Mo in Im-3m, interstitial S, under 1 bar of S2, if no compound forms by r2SCAN meta-GGA (remark: not checked against measurements) => base-10 logarithm of the solid solubility of sulfur at 100 °C in atoms per matrix atom -50.6, base-10 logarithm of the solid solubility of sulfur at 400 °C in atoms per matrix atom -30.2, base-10 logarithm of the solid solubility of sulfur at 800 °C in atoms per matrix atom -20.7
titanium aluminide (TiAl) in #123, Sᵢ, under 1 bar of S2, if no compound forms by PBEsol on rescaled r2SCAN geometries (remark: not checked against measurements; run without spin, though r2SCAN would give the crystal moments) => base-10 logarithm of the solid solubility of sulfur at 800 °C in atoms per matrix atom -2.4
NiSi in Pnma, interstitial S, S takes a site of Ni and pushes that atom out, under 1 bar of S2, if no compound forms by PBEsol on rescaled r2SCAN geometries (remark: not checked against measurements) => base-10 logarithm of the solid solubility of sulfur at 100 °C in atoms per matrix atom -39.0, base-10 logarithm of the solid solubility of sulfur at 400 °C in atoms per matrix atom -23.9, base-10 logarithm of the solid solubility of sulfur at 800 °C in atoms per matrix atom -16.8
copper (Cu) in #225, one sulfur atom captured by a single vacancy, vacancies in equilibrium, under 1 bar of S2, if no compound forms by RPBE on rescaled r2SCAN geometries (remark: not checked against measurements) => base-10 logarithm of the solid solubility of sulfur at 100 °C in atoms per matrix atom -8.8, base-10 logarithm of the solid solubility of sulfur at 400 °C in atoms per matrix atom -6.5, base-10 logarithm of the solid solubility of sulfur at 800 °C in atoms per matrix atom -5.4
Ir in Fm-3m, S trapped at a vacancy, vacancies in equilibrium, under 1 bar each of H2S and H2, if no compound forms by r2SCAN+rVV10 on rescaled r2SCAN geometries (remark: not checked against measurements) => base-10 logarithm of the solid solubility of sulfur at 100 °C in atoms per matrix atom -35.8, base-10 logarithm of the solid solubility of sulfur at 400 °C in atoms per matrix atom -20.5, base-10 logarithm of the solid solubility of sulfur at 800 °C in atoms per matrix atom -13.3
palladium (Pd) in #225, one sulfur atom captured by a single vacancy, vacancies in equilibrium, under 1 bar of S2, if no compound forms by r2SCAN+rVV10 on rescaled r2SCAN geometries (remark: not checked against measurements; run without spin, though r2SCAN would give the crystal moments; beyond the dilute limit, so only a formal value) => base-10 logarithm of the solid solubility of sulfur at 100 °C in atoms per matrix atom 6.0, base-10 logarithm of the solid solubility of sulfur at 400 °C in atoms per matrix atom 1.8, base-10 logarithm of the solid solubility of sulfur at 800 °C in atoms per matrix atom -0.1